First-principles data

interstitial B in the subsurface of Si-terminated NbSi2(10-12), 1.0 B/nm², most stable site at depth ≤ 2.15 Å by rev-vdW-DF2 => smallest of the three boron vibration frequencies in the rigid-lattice approximation 384 1/cm, B vib. freq. (fixed host, 2nd highest of 3 modes) 518 1/cm, frequency ν of the stiffest of the three localized B modes with the host held fixed 591 1/cm
transition state for diffusion of B into the Si-terminated MnP-type RhSi(011) surface, lattice parameters b < a < c, 1.3 B atoms per nm², connecting the favoured on-surface site and the favoured site in the top 2.15 Å by rev-vdW-DF2 => B local-mode frequency, lower of two normal to the migration path, host frozen 564 1/cm, larger of the two boron normal-mode frequencies transverse to the reaction path with the host immobilized 657 1/cm
atomic B adsorbate on the Rh(110) slab, B at 1.6 at./nm², strongest binding site by rev-vdW-DF2 => smallest of the three boron vibration frequencies in the rigid-lattice approximation 295 1/cm, B vib. freq. (fixed host, 2nd highest of 3 modes) 427 1/cm, frequency ν of the stiffest of the three localized B modes with the host held fixed 652 1/cm
an extra B atom in amorphous Al60Ti40, in one cell, at the most stable site, with nearby atoms Al 2.18, Al 2.23, Ti 2.34, Ti 2.38, Ti 2.41, Al 2.42, Ti 2.42, Al 2.44 Å away by r2SCAN (remark: a most stable site has a host atom moved to another place, and a lower one may have been missed; a learned potential made the glass) => lowest of the three local vibrational mode (LVM) frequencies of B in the frozen host 328 1/cm, intermediate of the three vibrational eigenfrequencies of the B atom in a static host 426 1/cm, frequency of the highest of three localized B vibrations with the host held fixed 548 1/cm